Computed values

When InSb (F-43m) (in shear on (111) along [11-2], other stresses relaxed) is calculated with r²SCAN, the stored elastic energy under 21% shear deformation is 69.1 meV per atom, the stored elastic energy under 24.5% shear deformation is 89.7 meV per atom, the stored elastic energy under 28% shear deformation is 111.5 meV per atom, the stored elastic energy under 31.5% shear deformation is 133.8 meV per atom, the stored elastic energy under 35% shear deformation is 156.2 meV per atom and the stored elastic energy under 38.5% shear deformation is 177.9 meV per atom.